Q: What does r²SCAN give for CdSbAs (space group I212121)?
A: The mean atomic volume is 28.4 Å³/atom.